MgZn2S3 [Cmc21]
functional: r2SCAN
rms displacement along one axis at 298 K (Mg): 0.108 Å
rms displacement along one axis at 298 K (Zn): 0.106 Å
rms displacement along one axis at 298 K (S): 0.096 Å

RbOH·H2O [Cmc21]
functional: r2SCAN
rms displacement along one axis at 298 K (Rb): 0.155 Å
rms displacement along one axis at 298 K (O): 0.171 Å
rms displacement along one axis at 298 K (H): 0.190 Å

Ba<sub>2</sub>SrSeO<sub>6</sub> [Fm-3m, #225]
functional: r2SCAN
rms displacement along one axis at 298 K (Ba): 0.087 Å
rms displacement along one axis at 298 K (Sr): 0.067 Å
rms displacement along one axis at 298 K (Se): 0.057 Å
rms displacement along one axis at 298 K (O): 0.102 Å

CsICl<sub>2</sub> [R-3m, #166]
functional: r2SCAN+rVV10
rms displacement along one axis at 298 K (Cs): 0.174 Å
rms displacement along one axis at 298 K (I): 0.146 Å
rms displacement along one axis at 298 K (Cl): 0.172 Å

Sr3CoInO6 [R-3c]
functional: r2SCAN+U
rms displacement along one axis at 298 K (Sr): 0.071 Å
rms displacement along one axis at 298 K (Co): 0.055 Å
rms displacement along one axis at 298 K (In): 0.063 Å
rms displacement along one axis at 298 K (O): 0.076 Å

Cu2BeGeS4 [I-42m]
functional: r2SCAN
rms displacement along one axis at 298 K (Cu): 0.111 Å
rms displacement along one axis at 298 K (Be): 0.097 Å
rms displacement along one axis at 298 K (Ge): 0.080 Å
rms displacement along one axis at 298 K (S): 0.085 Å

Ni<sub>2</sub>Mo<sub>3</sub>O<sub>8</sub> [P6<sub>3</sub>mc, #186]
functional: r2SCAN+U
rms displacement along one axis at 298 K (Ni): 0.069 Å
rms displacement along one axis at 298 K (Mo): 0.055 Å
rms displacement along one axis at 298 K (O): 0.071 Å

BaMgS<sub>2</sub> [Pmmn, #59]
functional: r2SCAN+rVV10
rms displacement along one axis at 298 K (Ba): 0.103 Å
rms displacement along one axis at 298 K (Mg): 0.096 Å
rms displacement along one axis at 298 K (S): 0.100 Å

Ti<sub>3</sub>O<sub>3</sub>N<sub>2</sub> [Cm, #8]
functional: r2SCAN
rms displacement along one axis at 298 K (Ti): 0.063 Å
rms displacement along one axis at 298 K (O): 0.080 Å
rms displacement along one axis at 298 K (N): 0.066 Å

ScRu<sub>3</sub>C [Pm-3m, #221]
functional: r2SCAN
rms displacement along one axis at 298 K (Sc): 0.067 Å
rms displacement along one axis at 298 K (Ru): 0.057 Å
rms displacement along one axis at 298 K (C): 0.062 Å

YAgSe2 [P212121]
functional: r2SCAN
rms displacement along one axis at 298 K (Ag): 0.170 Å
rms displacement along one axis at 298 K (Y): 0.102 Å
rms displacement along one axis at 298 K (Se): 0.105 Å

Sr<sub>3</sub>Cu<sub>2</sub>O<sub>5</sub> [Immm, #71]
functional: r2SCAN
rms displacement along one axis at 298 K (Sr): 0.073 Å
rms displacement along one axis at 298 K (Cu): 0.069 Å
rms displacement along one axis at 298 K (O): 0.083 Å

PtCu<sub>7</sub> [Fm-3m, #225]
functional: r2SCAN
rms displacement along one axis at 298 K (Pt): 0.064 Å
rms displacement along one axis at 298 K (Cu): 0.080 Å

ErAgW2O8 [C2/m]
functional: r2SCAN
rms displacement along one axis at 298 K (Ag): 0.155 Å
rms displacement along one axis at 298 K (Er): 0.070 Å
rms displacement along one axis at 298 K (W): 0.065 Å
rms displacement along one axis at 298 K (O): 0.087 Å

Ba<sub>2</sub>NiN<sub>2</sub> [I4/mmm, #139]
functional: r2SCAN
rms displacement along one axis at 298 K (Ba): 0.097 Å
rms displacement along one axis at 298 K (Ni): 0.092 Å
rms displacement along one axis at 298 K (N): 0.113 Å

Sr2AlGeP [P21/m]
functional: r2SCAN+rVV10
rms displacement along one axis at 298 K (Sr): 0.111 Å
rms displacement along one axis at 298 K (Al): 0.105 Å
rms displacement along one axis at 298 K (Ge): 0.111 Å
rms displacement along one axis at 298 K (P): 0.101 Å

trigonal K<sub>2</sub>GeF<sub>6</sub>
functional: r2SCAN
rms displacement along one axis at 298 K (K): 0.137 Å
rms displacement along one axis at 298 K (Ge): 0.103 Å
rms displacement along one axis at 298 K (F): 0.138 Å

SrCdOS [P6<sub>3</sub>mc, #186]
functional: r2SCAN
rms displacement along one axis at 298 K (Sr): 0.100 Å
rms displacement along one axis at 298 K (Cd): 0.112 Å
rms displacement along one axis at 298 K (O): 0.102 Å
rms displacement along one axis at 298 K (S): 0.105 Å

B2 ScZn [Pm-3m, #221]
functional: r2SCAN
rms displacement along one axis at 298 K (Sc): 0.090 Å
rms displacement along one axis at 298 K (Zn): 0.107 Å

Na<sub>2</sub>LiIrO<sub>4</sub> [P2/m, #10]
functional: r2SCAN
rms displacement along one axis at 298 K (Na): 0.096 Å
rms displacement along one axis at 298 K (Li): 0.122 Å
rms displacement along one axis at 298 K (Ir): 0.057 Å
rms displacement along one axis at 298 K (O): 0.077 Å

CaInF<sub>3</sub> [R3m, #160]
functional: r2SCAN
rms displacement along one axis at 298 K (Ca): 0.102 Å
rms displacement along one axis at 298 K (In): 0.138 Å
rms displacement along one axis at 298 K (F): 0.146 Å

AlSnO(BO<sub>3</sub>) [Pnma, #62]
functional: r2SCAN
rms displacement along one axis at 298 K (Al): 0.065 Å
rms displacement along one axis at 298 K (Sn): 0.074 Å
rms displacement along one axis at 298 K (B): 0.069 Å
rms displacement along one axis at 298 K (O): 0.075 Å

beta-HfNBr [R-3m]
functional: r2SCAN+rVV10
rms displacement along one axis at 298 K (Hf): 0.065 Å
rms displacement along one axis at 298 K (N): 0.073 Å
rms displacement along one axis at 298 K (Br): 0.087 Å

LaNi<sub>4</sub>B [P6/mmm, #191]
functional: r2SCAN
rms displacement along one axis at 298 K (La): 0.081 Å
rms displacement along one axis at 298 K (Ni): 0.079 Å
rms displacement along one axis at 298 K (B): 0.076 Å